Calculations on CSi2 (space group Cm) with GGA-PBE yield a density of states within about 0.4 eV of the Fermi level of 0.143 states/eV per atom. Calculations on K2Cs (space group P6_3/mmc) ((0001) in-plane biaxial strain of -3%) with LAK yield a density of states within about 0.4 eV of the Fermi level of 0.763 states/eV per atom. With PW91, we obtain for Ti3HfSi4 (space group Pmn2_1) (remark: doubtful: the average over energy may be far from the value at the Fermi level itself, and can even change the other way) a density of states within about 0.4 eV of the Fermi level of 0.395 states/eV per atom. Calculations on BiPd (space group Cmc21) with GGA-PBE yield a density of states within about 0.4 eV of the Fermi level of 0.470 states/eV per atom. With GGA-PBEsol, we obtain for TiAl4C4 (space group P-3m1) a density of states within about 0.4 eV of the Fermi level of 0.141 states/eV per atom. Calculations on Pt2SSe3 (space group P21/m) with DFT-LDA yield a density of states within about 0.4 eV of the Fermi level of 0.235 states/eV per atom. Calculations on NiCo5HfGe6 (space group Cmm2) (at a pressure of 15 GPa) with r²SCAN yield a density of states within about 0.4 eV of the Fermi level of 0.534 states/eV per atom, a spin polarisation near the Fermi level of 7.22 % and a largest spin moment on one atom of 0.408 μB. With r²SCAN, we obtain for NiRu5Ge3Si3 (space group Imm2) ([010] axis strained uniaxially by +0.8%) a density of states within about 0.4 eV of the Fermi level of 0.398 states/eV per atom, an energy relative to the unstrained cell of 0.405 meV/atom and a uniaxial stress, positive in tension of 1.390 GPa. With vdW-DF-cx, we obtain for GeGa3SbS7 (space group P3m1) a density of states within about 0.4 eV of the Fermi level of 0.113 states/eV per atom. With r²SCAN, we obtain for Sn3HfTe8 (space group R-3m) a density of states within about 0.4 eV of the Fermi level of 0.564 states/eV per atom. Calculations on CoCu2Ag3In6 (space group P2/m) with r²SCAN yield a density of states within about 0.4 eV of the Fermi level of 0.406 states/eV per atom. Calculations on AlW3C2 (space group P6_3/mmc) ((0001) in-plane biaxial strain of +0.75%) with DFT-LDA yield a density of states within about 0.4 eV of the Fermi level of 0.608 states/eV per atom, an energy relative to the unstrained cell of 1.681 meV/atom and a mean in-plane stress, positive in tension of 3.365 GPa. With GGA-PBEsol, we obtain for Pt3Co2Si10 (space group I4/mmm) ((001) in-plane biaxial strain of -1.2%) a density of states within about 0.4 eV of the Fermi level of 0.182 states/eV per atom, an energy relative to the unstrained cell of 2.189 meV/atom and a mean in-plane stress, positive in tension of -2.026 GPa. With rSCAN, we obtain for Fe4HgCaO8 (space group R3m) a density of states within about 0.4 eV of the Fermi level of 0.143 states/eV per atom, a spin polarisation near the Fermi level of -4.62 % and a largest spin moment on one atom of 4.010 μB. Calculations on MoTa (space group I4_1/amd) with DFT-LDA yield a density of states within about 0.4 eV of the Fermi level of 0.818 states/eV per atom. With GGA-PBEsol, we obtain for Al6Fe (space group Cmcm) a density of states within about 0.4 eV of the Fermi level of 0.334 states/eV per atom. With vdW-DF, we obtain for NiPtCo2Fe2 (space group Amm2) a density of states within about 0.4 eV of the Fermi level of 0.937 states/eV per atom, a spin polarisation near the Fermi level of -59.75 % and a largest spin moment on one atom of 2.817 μB. Calculations on V3Al3N8 (space group P-6) with DFT-LDA (remark: doubtful) yield a density of states within about 0.4 eV of the Fermi level of 0.160 states/eV per atom. With revPBE, we obtain for Ni2CoMn (space group Pmmm) ([100] axis strained uniaxially by -3.6%) a density of states within about 0.4 eV of the Fermi level of 1.239 states/eV per atom and a largest spin moment on one atom of 2.714 μB. Calculations on Au2CuSn3 (space group C2/m) (+2% uniaxial strain along [010]) with r²SCAN+rVV10 yield a density of states within about 0.4 eV of the Fermi level of 0.331 states/eV per atom. Calculations on Ni8CoFe3 (space group P2/m) with GGA-PBE yield a density of states within about 0.4 eV of the Fermi level of 0.793 states/eV per atom, a spin polarisation near the Fermi level of -52.96 % and a largest spin moment on one atom of 2.784 μB. With DFT-LDA, we obtain for Al5Ti (space group P-3m1) a density of states within about 0.4 eV of the Fermi level of 0.530 states/eV per atom. Calculations on ZrNbN2 (space group R-3m) with optB86b-vdW yield a density of states within about 0.4 eV of the Fermi level of 0.367 states/eV per atom. With DFT-LDA, we obtain for Nb8CN7 (space group C2/m) a density of states within about 0.4 eV of the Fermi level of 0.282 states/eV per atom. With GGA-PBEsol, we obtain for Co4SrBa3O12 (space group Pm) (↑↓↑↓ spin stacking of (001) planes) a density of states within about 0.4 eV of the Fermi level of 0.444 states/eV per atom, a largest spin moment on one atom of 0.755 μB and an energy relative to the ferromagnetic start of -2.19 meV per Co atom. With DFT-LDA, we obtain for W2Sn2S3Se5 (space group P3m1) (at 6 GPa) a density of states within about 0.4 eV of the Fermi level of 0.300 states/eV per atom. With DFT-LDA, we obtain for PbSi7C5Ge3 (space group Pm) a density of states within about 0.4 eV of the Fermi level of 0.200 states/eV per atom. With GFN1-xTB (tight binding), we obtain for Chevrel-phase Mo6LiSe8 ((0001) in-plane biaxial strain of -4.5%) a density of states within about 0.4 eV of the Fermi level of 0.673 states/eV per atom, an energy relative to the unstrained cell of 21.15 meV/atom and a mean in-plane stress, positive in tension of -4.181 GPa. With r²SCAN, we obtain for PtMn3O (space group P-4m2) ([110] axis strained uniaxially by +1.6%) a density of states within about 0.4 eV of the Fermi level of 0.393 states/eV per atom, a largest spin moment on one atom of 4.093 μB, an energy relative to the unstrained cell of 1.722 meV/atom and a uniaxial stress, positive in tension of 2.560 GPa. With DFT-LDA, we obtain for NbZr2HfO8 (space group Cm) (remark: doubtful) a density of states within about 0.4 eV of the Fermi level of 0.282 states/eV per atom. Calculations on Ga3B3N4P2 (space group P3m1) with rSCAN yield a density of states within about 0.4 eV of the Fermi level of 0.225 states/eV per atom. With GGA-PBE, we obtain for Co2Ge (space group Pnma) (-2.25% uniaxial strain along [100], other dimensions held) a density of states within about 0.4 eV of the Fermi level of 1.014 states/eV per atom, a spin polarisation near the Fermi level of -24.43 %, a largest spin moment on one atom of 0.712 μB, an energy relative to the unstrained cell of 5.506 meV/atom and a uniaxial stress, positive in tension of -6.871 GPa.